When AgCuIn2Se4 (space group I-42m) is calculated with r²SCAN with spin–orbit coupling (remark: The undoped crystal's own electrons and holes change the coefficient by 10 μV/K or more up to 10¹⁹ per cm³ at 300 K, up to 10²⁰ at 600 K and up to 10²⁰ at 900 K, and the second set's often at heavier doping and lower temperature too. Those values, of which some even have their sign reversed, hang on the gap, and on giving electrons and holes the same relaxation time. r2SCAN usually makes a gap too narrow. HSE06 gives these bands a gap of 0.59 eV), the undoped Seebeck coefficient (300 K) is -75 μV/K, the undoped Seebeck coefficient (600 K) is -62 μV/K and the undoped Seebeck coefficient (900 K) is -56 μV/K.

When LiSrGaN2 (space group C2/m) (at 300 K) is calculated with DFT (r2SCAN), the lattice thermal conductivity within one 100 nm grain (a) is 2.2 W/(m K), the lattice thermal conductivity within one 100 nm grain (b) is 1.9 W/(m K) and the lattice thermal conductivity within one 100 nm grain (c) is 2.0 W/(m K).

We ran DFT (r2SCAN) on double perovskite Sr2TmRuO6 and found that its rms displacement at 298 K (Sr, a) is 0.085 Å, its rms displacement at 298 K (Sr, b) is 0.090 Å, its rms displacement at 298 K (Sr, c) is 0.086 Å, its rms displacement at 298 K (Tm, a) is 0.059 Å, its rms displacement at 298 K (Tm, b) is 0.059 Å and its rms displacement at 298 K (Tm, c) is 0.060 Å.

We ran r²SCAN+U on Ruddlesden-Popper Sr3Fe2O6 and found that its isochoric specific heat at 298 K is 0.485 J/(g K).

When YSiO (space group R-3m) is calculated with DFT (r2SCAN), the highest phonon frequency is 540 cm-1, the highest longitudinal phonon frequency at gamma is 539 cm-1, the mean phonon frequency is 292 cm-1, the Debye temperature of the mean phonon frequency is 560 K, the widest phonon gap is 43 cm-1 and the zero point energy is 54.3 meV/atom.

We ran DFT (r2SCAN) on Ag2Cu2TiS4 (space group I-42m) and found that its formation energy is -0.68 eV/atom.

When n-type carriers in Ba6Mg7F26 (space group Immm) is calculated with r²SCAN with spin–orbit coupling, the Seebeck coefficient at 600 K (doping 1e+18 per cm³) is -499 μV/K, the Seebeck coefficient at 600 K (doping 1e+19 per cm³) is -303 μV/K and the Seebeck coefficient at 600 K (doping 1e+20 per cm³) is -127 μV/K.

We ran DFT (r2SCAN) on LaWBO6 (space group P21) (remark: signs depend on the cell's orientation) and found that its electrons' part of the Pockels coefficient (r61) is -0.36 pm/V, its electrons' part of the Pockels coefficient (r22) is 0.06 pm/V, its electrons' part of the Pockels coefficient (r12) is -0.37 pm/V, its electrons' part of the Pockels coefficient (r43) is -0.20 pm/V, its electrons' part of the Pockels coefficient (r41) is 0.11 pm/V and its electrons' part of the Pockels coefficient (r63) is 0.11 pm/V.